r2SCAN predicts that NaV3O6 in P-6 (remark: the magnetic order is undecided) has a magnetic moment per atom of 0.40 Bohr magnetons per atom.
r2SCAN predicts that Zn2AsN3 in Cmc21 has a magnetic moment per atom of 0.00 Bohr magnetons per atom.
r2SCAN predicts that Ge2IrO6 in P42/mnm (remark: the magnetic order is undecided) has a magnetic moment per atom of 0.00 Bohr magnetons per atom.
HSE06 gives Sr2IrO5 in P21/c a magnetic moment per atom of 0.00 Bohr magnetons per atom.
r2SCAN+rVV10 predicts that ZnAl2SnO5 in Pca21 has a magnetic moment per atom of 0.00 Bohr magnetons per atom.
r2SCAN gives Ti2GeWN6 in Cc a magnetic moment per atom of 0.00 Bohr magnetons per atom.
r2SCAN+rVV10 predicts that Sc2Au3P4 in P-1 has a magnetic moment per atom of 0.00 Bohr magnetons per atom.
r2SCAN predicts that Sr5O4 in R-3m has a magnetic moment per atom of 0.00 Bohr magnetons per atom.